Simulation summary

[DFT (r2SCAN)] CrRu3Si3Te in #146: density = 7.99 g/cm³, energy above competing phases = 366 meV/atom, cohesive energy = 5.06 eV/atom, states at Fermi level = 0.30 per eV per atom